Within PBEsol, Y$_{3}$Sc$_{3}$AsS$_{5}$ (#8) is found to have a bulk modulus B of 100 GPa.
TaW3Mo3N7 (Cm) was studied in TM, where its density of states N(E) averaged over approximately E$_{F}$ ± 0.4 eV equals 0.492 states/eV per atom.